Computed values

* O interstitial near the amorphous Al2O3/amorphous InGaZnO4 interface, on the amorphous InGaZnO4 side of interface 2 at 0.5 Å, 1 O + 1 Zn neighbours in the +2 state and 1 Al + 2 In + 1 Zn in the -2 state: HSE06 hybrid DFT (remark: one site in one model; a metastable level; the glass itself may hold the carrier; not converged with the cell's size; its depth differs with its charge; this method missed its lab check) Et − Ev (0/-1), a-InGaZnO4 1.94 eV, energy from the 0/-1 transition level up to the amorphous InGaZnO4 CBM 0.69 eV, Et − Ev (0/-1), a-Al2O3 1.81 eV, energy from the 0/-1 transition level up to the amorphous Al2O3 CBM 3.63 eV
* Zn_Si near the a-SiO2/a-InGaZnO4 interface (model 2), d = 1.9 Å from interface 2 into a-SiO2, local coordination 4 × O: HSE06 hybrid DFT (remark: one site in one model; a metastable level; includes a wider rearrangement of the stack; not converged with the cell's size; this method missed its lab check) Et − Ev (-1/-2), a-InGaZnO4 1.52 eV, energy from the -1/-2 transition level up to the amorphous InGaZnO4 CBM 1.11 eV, Et − Ev (-1/-2), a-SiO2 2.35 eV, energy from the -1/-2 transition level up to the amorphous SiO2 CBM 5.12 eV
* Zn on Hf's site near the interface of amorphous HfO2 on amorphous InGaZnO4, 2.6 Å into the amorphous HfO2 from interface 2, at a site bonded to 6 O: r2SCAN meta-GGA (remark: one site in one model; a metastable level in HSE06; the glass itself may hold the carrier; includes a wider rearrangement of the stack; the same calculation in HSE06 missed its lab check) Et − Ev (0/-1), a-InGaZnO4 0.90 eV